DFT results

r²SCAN+rVV10//rev-vdW-DF2 gives the reaction cyclo[CCCH(O)CHCH]* → CCHCHCH(C)O* on Ru(10-11) (remark: not checked against measurements) a reaction energy (each species adsorbed separately) of -0.77 eV.
optB88-vdW//r²SCAN+rVV10 gives the reaction O-H* + Hf(NMe2)4 → O-Hf(NMe2)3* + HNMe2 (Hf(NMe2)4 = tetrakis(dimethylamido)hafnium) at a full inhibitor layer of butylphosphonic acid (bound by BuPO3H2 + OH* → PC4H10O3* + H2O; 3.4 per nm²), less one molecule per cell, on amorphous TiO2 with 4.1 OH per nm² (1.46 nm² cell) (remark: not checked against measurements; one patch of a glass that a learned potential made; the reference layer relaxed to a lower form; the separated products may be too high) a reaction energy (from the separated reactants to the separated products) of 0.79 eV.
r²SCAN+rVV10//rev-vdW-DF2 predicts that the reaction cyclo[C(CH2)CHCHCHCH]* → cyclo[C(CH)CHCHCHCH]* + H* on Ir(211) (remark: not checked against measurements) has a reaction energy (each species adsorbed separately) of 0.05 eV.
rev-vdW-DF2 gives the SiF₃CH₃* → CH₃* + SiF₃* reaction on nickel-terminated δ-Ni₂Si(100) (axes b < a < c) (remark: not checked against measurements) a reaction energy (each species adsorbed separately) of -0.20 eV.
r²SCAN+rVV10//rev-vdW-DF2 predicts that cleavage of iodine from surface-bound Al(C₂H₅)₃I, with Al(C₂H₅)₃ and I both staying adsorbed, on θ-CuAl₂(001) terminated by aluminum (remark: this method puts whole depositions too far uphill) has a reaction energy (each species adsorbed separately) of -0.31 eV.
r²SCAN+rVV10//rev-vdW-DF2 predicts that the O-transfer step from adsorbed CH₃C(N)(O)N to the Cu(111) surface, CH₃C(N)(O)N* → CH₃C(N)N* + O* (remark: not checked against measurements) has a reaction energy (each species adsorbed separately) of -1.42 eV.
RPBE//rev-vdW-DF2 gives CH₃CCHCCH₃* → CH₃CCHCCH₂* + H* on Al/Sc-terminated Al₃Sc(111) (remark: not checked against measurements) a reaction energy (each species adsorbed separately) of 0.52 eV.
RPBE//rev-vdW-DF2 predicts that CH₃CCH* → CH₂CCH* + H* on N/Ti-terminated TiN(100) (remark: not checked against measurements) has a reaction energy (each species adsorbed separately) of 0.08 eV.
optB88-vdW//rev-vdW-DF2 predicts that the reaction cyclo[CCCHCHCH]* → CHCHCCCH* on Co/Si-terminated CoSi(100) precovered with 16.2 Si per nm² (1.17 nm² cell) (remark: not checked against measurements; the surface itself rearranges; the layer rearranges into a lower form than its reference; an adsorbed state may be short-lived; the layer is metastable) has a reaction energy (each species adsorbed separately) of 1.06 eV.
rev-vdW-DF2 gives AlCp(N(CH₃)₂)2(ad) → Al(N(CH₃)₂)2(ad) + Cp(ad) on NiAl(110) (Al/Ni-terminated) (remark: this method puts whole depositions too far uphill) a reaction energy (each species adsorbed separately) of -0.05 eV.
HSE06-D3(BJ)//r²SCAN+rVV10 gives the reaction SiH3Me → SiH2Me* + H* (opening one of the surface's Si-O bonds; SiH3Me = methylsilane) on dried amorphous SiO2, with strained, exposed Si and 1.4 free OH per nm² (1.45 nm² cell) (remark: not checked against measurements; one patch of a glass that a learned potential made; the slab has a lower form) a reaction energy (from the separated reactants to the adsorbed products) of -1.90 eV.
optB88-vdW//rev-vdW-DF2 predicts that the surface reaction AlH₃Br(ads) + TaBr₄(ads) → TaHBr₄(ads) + AlH₂Br(ads) on Al-terminated Al₃Ta(110) (remark: this method puts whole depositions too far uphill) has a reaction energy (each species adsorbed separately) of 0.09 eV.
PBE0-D3(BJ) on r²SCAN+rVV10 geometries predicts that the reaction Si-H + H2 → Si-H + H2 of one molecule with one Si-H bond in hydrogenated amorphous silicon carbide (SiC:H) with 42% H (modelled as Si40C44H60) (at one 1.5 Å bond picked for a low product, with the attacked Si bonded to 1 H and 3 C, and the leaving H to 1 Si) (remark: the same calculation in r2SCAN+rVV10 missed its lab check on reaction energies; the glass is a bond-switching model; an exchange, so it measures only a rearrangement of the glass) has a reaction energy (from the free gas and the empty glass, with the by-product removed to the gas, negative if favourable) of 0.00 eV.
rev-vdW-DF2 gives the reaction TiCpCl3* + Al(CH3)3* → Al(CH3)3Cl* + TiCpCl2* on Al-terminated Al3Ti(110) (remark: this method puts whole depositions too far uphill) a reaction energy (each species adsorbed separately) of -0.61 eV.
RPBE//rev-vdW-DF2 predicts that the reaction MoO2(HCl)NCl* → MoO2NCl* + HCl* on Mo/N-terminated β-Mo2N(001) (remark: this method puts whole depositions too far uphill) has a reaction energy (each species adsorbed separately) of 0.06 eV.
r²SCAN+rVV10//rev-vdW-DF2 gives breakdown of CH₃N(CH)NH₂ already adsorbed on nickel (111) into CH₃NCH* and NH₂* (remark: not checked against measurements) a reaction energy (each species adsorbed separately) of -1.59 eV.
r²SCAN+rVV10//rev-vdW-DF2 predicts that the H-transfer step from adsorbed N(CH₃)₂ to the W(110) surface, N(CH₃)₂* → CH₃NCH₂* + H* (remark: not checked against measurements) has a reaction energy (each species adsorbed separately) of -1.16 eV.
rev-vdW-DF2//r²SCAN+rVV10 gives the reaction O-H* + Ru(PhEt)(Et-chd) → O-Ru(PhEt)(Et-chd·H)* (Ru(PhEt)(Et-chd) = (1-ethyl-1,4-cyclohexadiene)(ethylbenzene)ruthenium) on amorphous Al₂O₃ surface with an OH density of 7.2 nm⁻² (1.11 nm² cell) (remark: not checked against measurements; one patch of a glass that a learned potential made; the slab has a lower form) a reaction energy (from the separated reactants to the adsorbed products) of -0.18 eV.
RPBE//rev-vdW-DF2 gives *SiCl₂F₂ → *SiClF₂ + *Cl on CoSi₂(111) (Si-terminated) (remark: not checked against measurements) a reaction energy (each species adsorbed separately) of -0.36 eV.
HSE06-D3(BJ)//r²SCAN+rVV10 predicts that the reaction Ge2H6(g) → GeH3* + GeH3* (dissociative adsorption) at the two atoms of one dimer (bare Ge and bare Ge) on Ge(001)-(2×1):H surface, apart from the reacting sites (2.56 nm² cell) (remark: not checked against measurements; other bonds change too; the product isn't quite the equation's) has a reaction energy (from the separated reactants to the product) of -0.80 eV.
RPBE//rev-vdW-DF2 gives the reaction CHNH* → CH* + NH* on Mo(111) (remark: not checked against measurements) a reaction energy (each species adsorbed separately) of -0.79 eV.
optB88-vdW//rev-vdW-DF2 gives the reaction Al(acac)(CH3)* → Al(CH3)* + acac* on Rh(211) (acac: acetylacetonate) (remark: this method puts whole depositions too far uphill) a reaction energy (each species adsorbed separately) of 0.43 eV.
rev-vdW-DF2//r²SCAN+rVV10 gives the reaction H* + H* → H2(g) (recombinative desorption) at two neighbouring rebonded atoms at a step's foot (Ge-H and Ge-H) on hydrogen-terminated Si(001)-2×1 surface with SB steps in the rebonded configuration (4.73 nm² cell) (remark: not checked against measurements; its electronic state is in doubt) a reaction energy (to the adsorbed products, before desorption) of 1.37 eV and a desorption energy of the gaseous product of 0.13 eV.
rev-vdW-DF2 predicts that the reaction Ru(cyclo[CH2CHCHCHCHCH])(CO)3* → Ru(CO)3* + cyclo[CH2CHCHCHCHCH]* on Ru/Si-terminated CsCl-type RuSi(110) (remark: this method puts whole depositions too far uphill) has a reaction energy (each species adsorbed separately) of -0.72 eV.
r²SCAN+rVV10//rev-vdW-DF2 predicts that the reaction NH* → H* + N* on Sc/Si-terminated ScSi(010) (axes c < a < b) (remark: not checked against measurements; the program warned about an electronic state) has a reaction energy (each species adsorbed separately) of 0.09 eV.
optB88-vdW//rev-vdW-DF2 gives *CHNH₂ → *CHNH + *H on NiSi₂(111) (Si-terminated) (remark: not checked against measurements) a reaction energy (each species adsorbed separately) of -0.09 eV.
RPBE//rev-vdW-DF2 predicts that the surface reaction SiH₄_ad → SiH₃_ad + H_ad on Si-terminated MoSi₂(112) (tetragonal phase) in the presence of 7.3 coadsorbed O per nm² (1.24 nm² cell) (remark: not checked against measurements; the surface itself rearranges; the layer rearranges into a lower form than its reference; the layer has a lower arrangement that the search missed; may include a further rebuilding of the surface) has a reaction energy (each species adsorbed separately) of -1.19 eV.
r²SCAN+rVV10//rev-vdW-DF2 predicts that AlH(CH₂CHCH₂)* → Al(CH₂CHCH₂)* + H* on Al/Rh-terminated RhAl(110) (remark: this method puts whole depositions too far uphill) has a reaction energy (each species adsorbed separately) of -0.05 eV.
optB88-vdW//rev-vdW-DF2 predicts that the surface reaction AlH(CH₃)₂* + TiBr₄* → AlH(CH₃)₂Br* + TiBr₃* on the Al-terminated γ-TiAl(110) surface (remark: this method puts whole depositions too far uphill; a bond is so stretched that an adsorbate may be little more than its pieces) has a reaction energy (each species adsorbed separately) of 0.23 eV.
r²SCAN+rVV10 predicts that the reaction MoCl5 → MoCl4* + Cl* at a full inhibitor layer of 3-hexyne (bound by hexyne + H* → C6H11*; 2.7 per nm²) on amorphous MoO₃ slab with a surface OH density of 4.1 per nm², modeling the native oxide on molybdenum (1.46 nm² cell) (remark: not checked against measurements; a product has no bond to the surface, and might desorb; a surface atom is drawn up, over an unknown barrier; may be too low, as electrons probably enter the slab's coarsely sampled conduction band; one patch of a glass that a learned potential made) has a reaction energy (from the separated reactants to the adsorbed products) of -1.63 eV.
HSE06-D3(BJ)//r²SCAN+rVV10 predicts that the reaction O-H* + MoCl5 → O-MoCl4* + HCl at a full inhibitor layer of (dimethylamino)trimethylsilane (bound by SiMe3(NMe2) + H* → SiC3H9* + C2H7N; 2.7 per nm²) on amorphous WO3 with 4.1 OH per nm² (a model of tungsten's native oxide) (1.46 nm² cell) (remark: not checked against measurements; a product has no bond to the surface, and might desorb; a surface atom is drawn up, over an unknown barrier; its electronic state is in doubt; may be too low, as electrons probably enter the slab's coarsely sampled conduction band; one patch of a glass that a learned potential made) has a reaction energy (from the separated reactants to the adsorbed products) of -0.38 eV and a reaction energy (from the separated reactants to the separated products) of -0.23 eV.
optB88-vdW//rev-vdW-DF2 gives AlF₃* → AlF₂* + F* on Al/Co-terminated CoAl(110) (remark: this method puts whole depositions too far uphill) a reaction energy (each species adsorbed separately) of 0.58 eV.